compound, symmetry, case, functional, formation energy [eV/atom]
Zr10MoBi5, I422, -, DFT-r2SCAN, -0.38
FePd2, No. 63, spin polarisation off, DFT-r2SCAN, 0.54
Cd2NiO3, P-3m1, -, r2SCAN+U, -1.24
Au3Sb4, No. 10, spin polarisation off, r2SCAN+rVV10, 0.11
TaCN3, No. 176, -, r2SCAN+rVV10, -0.62
NbCo2CdP3, No. 38, -, r2SCAN+rVV10, -0.42
Sn3As8, I213, -, DFT-r2SCAN, -0.01
ScVCoB6, No. 51, -, DFT-r2SCAN, -0.69